clean (0001) surface of ruthenium, reaction Ru(acac)3 → C15H20O6Ru* + H* (by C-H scission; Ru(acac)3 = tris(acetylacetonato)ruthenium) at a full inhibitor layer of acetic acid (bound by AcOH → C2H3O2* + ½ H2; 7.6 per nm²), in-plane cell area 1.57 nm² by r2SCAN+rVV10 (remark: the inhibitors move aside, over an unknown barrier) => Bader net atomic charge of the reacting Ru at the saddle point 0.06 e, Bader net atomic charge of the reacting C at the saddle point -0.15 e, Bader net atomic charge of the reacting H at the saddle point -0.03 e